Calculated properties

According to DFT (PBEsol), MnCu$_{4}$Al$_{5}$ in P4/mmm has a crystal density of 5.789 g cm⁻³, a mean nearest-neighbor separation of 2.529 angstrom, a lattice parameter along the a axis of 2.973 angstrom, a cell parameter along the c axis of 14.41 angstrom and a mean distance between the copper site and the 8 closest atoms of 2.564 angstrom.

At the DFT (PBEsol) level, KAuO2 in Cmcm shows a crystal density of 5.784 g cm⁻³, a mean nearest-neighbor separation of 2.181 angstrom, a lattice parameter along the a axis of 4.277 angstrom, a b of 11.89 angstrom, a cell parameter along the c axis of 6.052 angstrom and a mean distance between the potassium site and the 6 closest atoms of 2.765 angstrom. In the lab, KAuO2 (Pmmm) shows a density of 7.06 g/cm³ (X-ray powder diffraction).

At the DFT (PBEsol) level, Pb$_{5}$Se$_{4}$Te in P3m1 shows a crystal density of 6.765 g cm⁻³, a mean nearest-neighbor separation of 3.004 angstrom, a lattice parameter along the a axis of 5.203 angstrom, a cell parameter along the c axis of 30.98 angstrom and a mean distance between the lead site and the 4 closest atoms of 3.019 angstrom.

At the DFT (r2SCAN) level, Mg$_{3}$La$_{3}$Pt$_{2}$Ni in P$\bar{6}$2m shows a crystal density of 7.484 g cm⁻³, a mean nearest-neighbor separation of 2.905 angstrom, a lattice parameter along the a axis of 7.641 angstrom, a cell parameter along the c axis of 4.118 angstrom and a mean distance between the nickel site and the 6 closest atoms of 2.713 angstrom.

At the DFT (PBEsol) level, HfFe$_{2}$ in Fd$\bar{3}$m shows a crystal density of 11.87 g cm⁻³, a mean nearest-neighbor separation of 2.570 angstrom, a lattice parameter along the a axis of 6.873 angstrom and a mean distance between the hafnium site and the 16 closest atoms of 2.881 angstrom. Experimentally, HfFe2 (Fd-3m) has a = 7.028 Å (C15, 298 K).

At the DFT (r2SCAN) level, MgZnGe in P63/mmc shows a crystal density of 4.824 g cm⁻³, a mean nearest-neighbor separation of 2.610 angstrom, a lattice parameter along the a axis of 4.147 angstrom, a cell parameter along the c axis of 7.504 angstrom and a mean distance between the magnesium site and the 12 closest atoms of 3.042 angstrom.

According to DFT (r2SCAN), Cu$_{2}$CdSiSe$_{2}$Te$_{2}$ in C2 has a crystal density of 5.622 g cm⁻³, a mean nearest-neighbor separation of 2.448 angstrom, a lattice parameter along the a axis of 12.72 angstrom, a b of 5.954 angstrom, a cell parameter along the c axis of 5.932 angstrom and a conventional unit cell angle β of 116.5 degrees.

At the DFT (PBEsol) level, SbFeO$_{3}$ in R3c (remark: not the ground state) shows a crystal density of 5.989 g cm⁻³, a mean nearest-neighbor separation of 1.958 angstrom, a lattice parameter along the a axis of 5.569 angstrom, a cell parameter along the c axis of 13.98 angstrom and a mean distance between the antimony site and the 6 closest atoms of 2.340 angstrom.

At the DFT (PBEsol) level, HfTiPd$_{4}$ in Pmma shows a crystal density of 11.53 g cm⁻³, a mean nearest-neighbor separation of 2.708 angstrom, a lattice parameter along the a axis of 7.002 angstrom, a b of 8.575 angstrom and a cell parameter along the c axis of 6.255 angstrom.

At the DFT (PBEsol) level, Ru$_{7}$Co in R$\bar{3}$m shows a crystal density of 11.88 g cm⁻³, a mean nearest-neighbor separation of 2.436 angstrom, a lattice parameter along the a axis of 4.207 angstrom, a cell parameter along the c axis of 20.97 angstrom and a mean distance between the ruthenium site and the 8 closest atoms of 2.639 angstrom.

According to DFT (PBEsol), HfZr$_{2}$NbS$_{8}$ in C222 has a crystal density of 4.605 g cm⁻³, a mean nearest-neighbor separation of 2.473 angstrom, a lattice parameter along the a axis of 7.055 angstrom, a b of 10.30 angstrom, a cell parameter along the c axis of 7.050 angstrom and a mean distance between the niobium site and the 6 closest atoms of 2.459 angstrom.

At the DFT (PBEsol) level, Pb3Hg2Sn3S8 in Cm shows a crystal density of 7.178 g cm⁻³, a mean nearest-neighbor separation of 2.796 angstrom, a lattice parameter along the a axis of 26.34 angstrom, a b of 4.042 angstrom, a cell parameter along the c axis of 7.152 angstrom and a conventional unit cell angle β of 96.48 degrees.

According to DFT (r2SCAN), CrNbZn4 in F-43m has a crystal density of 7.749 g cm⁻³, a mean nearest-neighbor separation of 2.628 angstrom, a lattice parameter along the a axis of 7.036 angstrom and a mean distance between the chromium site and the 16 closest atoms of 2.949 angstrom.

According to DFT (r2SCAN), Ga$_{3}$BN$_{3}$Sb in Cm (at 9 GPa) has a crystal density of 6.131 g cm⁻³, a mean nearest-neighbor separation of 1.790 angstrom and an avg. 1NN shell distance (Sb site) of 2.458 angstrom.

According to DFT (PBEsol), Ce$_{5}$P$_{4}$S in Immm has a crystal density of 6.158 g cm⁻³, a mean nearest-neighbor separation of 2.845 angstrom, a lattice parameter along the a axis of 4.030 angstrom, a b of 5.694 angstrom, a cell parameter along the c axis of 20.13 angstrom and a mean distance between the cerium site and the 6 closest atoms of 2.848 angstrom.

At the DFT (r2SCAN) level, Mg2CoCuO6 in R3 shows a crystal density of 4.671 g cm⁻³, a mean nearest-neighbor separation of 1.893 angstrom, a lattice parameter along the a axis of 4.984 angstrom, a cell parameter along the c axis of 13.24 angstrom and a mean distance between the cobalt site and the 6 closest atoms of 1.862 angstrom.

According to hybrid DFT (HSE06), Ac2SeTeCl2 in P-3m1 has a crystal density of 6.878 g cm⁻³, a mean nearest-neighbor separation of 3.105 angstrom, a lattice parameter along the a axis of 5.026 angstrom, a cell parameter along the c axis of 8.073 angstrom and a mean distance between the chlorine site and the 3 closest atoms of 2.905 angstrom.

According to DFT (PBEsol), Hf$_{3}$VFe$_{4}$ in P4/mmm has a crystal density of 12.04 g cm⁻³, a mean nearest-neighbor separation of 2.605 angstrom, a lattice parameter along the a axis of 3.031 angstrom, a cell parameter along the c axis of 12.16 angstrom and a mean distance between the vanadium site and the 8 closest atoms of 2.524 angstrom.

At the r2SCAN+rVV10 level, NaSnAs in R$\bar{3}$m shows a crystal density of 4.739 g cm⁻³, a mean nearest-neighbor separation of 2.825 angstrom, a lattice parameter along the a axis of 4.332 angstrom, a cell parameter along the c axis of 28.03 angstrom and a mean distance between the sodium site and the 7 closest atoms of 3.014 angstrom.

According to DFT (r2SCAN), TiAu$_{2}$Ga in P4/mmm has a crystal density of 12.56 g cm⁻³, a mean nearest-neighbor separation of 2.815 angstrom, a lattice parameter along the a axis of 3.065 angstrom, a cell parameter along the c axis of 7.198 angstrom and a mean distance between the gallium site and the 12 closest atoms of 2.897 angstrom.

At the DFT (r2SCAN) level, TaSn in P63/mmc shows a crystal density of 9.120 g cm⁻³, a mean nearest-neighbor separation of 2.739 angstrom, a lattice parameter along the a axis of 4.796 angstrom, a cell parameter along the c axis of 5.478 angstrom and a mean distance between the tantalum site and the 4 closest atoms of 2.754 angstrom.

According to r2SCAN+D3(BJ), C$_{3}$H$_{7}$AsO$_{2}$ in P$\bar{1}$ has a crystal density of 1.810 g cm⁻³, a mean nearest-neighbor separation of 1.224 angstrom, a lattice parameter along the a axis of 5.830 angstrom, a b of 6.657 angstrom, a cell parameter along the c axis of 7.745 angstrom and a mean distance between the arsenic site and the 2 closest atoms of 1.511 angstrom.

According to DFT (r2SCAN), Nb3WPt4Si4 in Pm has a crystal density of 12.46 g cm⁻³, a mean nearest-neighbor separation of 2.459 angstrom, a lattice parameter along the a axis of 6.420 angstrom, a b of 3.818 angstrom, a cell parameter along the c axis of 7.370 angstrom and a conventional unit cell angle β of 90.38 degrees.

According to DFT (PBEsol), La2CoSn in Pnma has a crystal density of 7.068 g cm⁻³, a mean nearest-neighbor separation of 2.689 angstrom, a lattice parameter along the a axis of 8.487 angstrom, a b of 4.280 angstrom, a cell parameter along the c axis of 11.78 angstrom and a mean distance between the cobalt site and the 9 closest atoms of 2.810 angstrom.

According to hybrid DFT (HSE06), Rb$_{2}$TlPO$_{4}$ in Imm2 has a crystal density of 5.022 g cm⁻³, a mean nearest-neighbor separation of 1.977 angstrom, a lattice parameter along the a axis of 5.859 angstrom, a b of 8.454 angstrom, a cell parameter along the c axis of 6.279 angstrom and a mean distance between the rubidium site and the 7 closest atoms of 3.012 angstrom.

According to DFT (r2SCAN), Hg$_{3}$MgSe$_{2}$Te$_{2}$ in R3m has a crystal density of 6.784 g cm⁻³, a mean nearest-neighbor separation of 2.711 angstrom, a lattice parameter along the a axis of 4.485 angstrom, a cell parameter along the c axis of 43.81 angstrom and a mean distance between the magnesium site and the 4 closest atoms of 2.698 angstrom.

At the DFT (r2SCAN) level, Nb3Ru2Mo2 in R-3m shows a crystal density of 10.03 g cm⁻³, a mean nearest-neighbor separation of 2.721 angstrom, a lattice parameter along the a axis of 4.449 angstrom, a cell parameter along the c axis of 19.49 angstrom and a mean distance between the ruthenium site and the 14 closest atoms of 2.930 angstrom.

At the DFT (r2SCAN) level, Sr2CuN2O8 in C2/m shows a crystal density of 3.896 g cm⁻³, a mean nearest-neighbor separation of 1.602 angstrom, a lattice parameter along the a axis of 11.39 angstrom, a b of 4.832 angstrom, a cell parameter along the c axis of 6.285 angstrom and a conventional unit cell angle β of 103.4 degrees.

At the DFT (r2SCAN) level, SrNiSe$_{3}$ in P6$_{3}$mc shows a crystal density of 5.478 g cm⁻³, a mean nearest-neighbor separation of 2.589 angstrom, a lattice parameter along the a axis of 6.569 angstrom and a mean distance between the selenium site and the 2 closest atoms of 2.422 angstrom.

According to DFT (r2SCAN), Ti$_{2}$TaOs in P4/mmm has a crystal density of 12.06 g cm⁻³, a mean nearest-neighbor separation of 2.711 angstrom, a lattice parameter along the a axis of 3.081 angstrom, a cell parameter along the c axis of 6.771 angstrom and a mean distance between the osmium site and the 8 closest atoms of 2.659 angstrom.

According to DFT (r2SCAN), V$_{4}$Ir$_{4}$Zn$_{3}$Cu in I4mm has a crystal density of 12.67 g cm⁻³, a mean nearest-neighbor separation of 2.527 angstrom, a lattice parameter along the a axis of 4.203 angstrom, a cell parameter along the c axis of 18.28 angstrom and a mean distance between the iridium site and the 14 closest atoms of 2.773 angstrom.

At the r2SCAN+D3(BJ) level, C$_{6}$H$_{8}$Te$_{4}$ in P1 (at 4 GPa) shows a crystal density of 4.292 g cm⁻³, a mean nearest-neighbor separation of 1.346 angstrom and an avg. 1NN shell distance (Te site) of 1.930 angstrom.